DFT results

r²SCAN+U+rVV10 run on monoclinic RbCdFe2Br8 in C2/m, No. 12 finished: magnetisation = 0.27 T, spin polarisation at Fermi level = -100 %
r2SCAN run on orthorhombic Sr2Pd in Pnma, No. 62 finished: volume = 32.7 Å³/atom
r²SCAN+rVV10 run on monoclinic C5H3NOS in P21/c, No. 14 finished: electrons per atom (filled shells, N 2p) = 3.6, band centre from the valence band top (filled shells, N 2p) = -4.07 eV, electrons per atom (filled shells, S 3p) = 3.7, band centre from the valence band top (filled shells, S 3p) = -3.83 eV
r2SCAN run on orthorhombic LaPd2Ga in Pnma, No. 62 finished: elastic constant (C11) = 118 GPa, elastic constant (C12) = 89.6 GPa, elastic constant (C13) = 80.8 GPa, elastic constant (C22) = 168 GPa, elastic constant (C23) = 79.2 GPa, elastic constant (C33) = 127 GPa